At the TASK level, near-interface oxygen vacancy in a-Al2O3/a-InGaZnO4 (d = 5.1 Å from interface 1 into a-InGaZnO4, first shell 2 Ga / 2 Zn) (remark: one site in one model; shallow levels aren't counted; includes a wider rearrangement of the stack; a lower structure may be missing) shows a Fermi-level-independent charge state in the band gap of amorphous InGaZnO4 of 2 e.
According to HISS, H_i near the a-SiO2/a-InGaZnO4 interface (1.9 Å from interface 2 in a-InGaZnO4, bonded to 1 O for q = +1 and to 1 O for q = -1) (remark: one site in one model; shallow levels aren't counted) has a Fermi-level-independent charge state in the band gap of amorphous InGaZnO4 of 1 e.
According to HISS, V_O + 2 H near the a-HfO2/a-InGaZnO4 interface (at a depth of 0.0 Å in amorphous HfO2 from interface 1) (remark: one site in one model; shallow levels aren't counted; the passivant doesn't stay bonded at the defect; includes a wider rearrangement of the stack; its depth differs with its charge) has a Fermi-level-independent charge state in the band gap of amorphous InGaZnO4 of 4 e.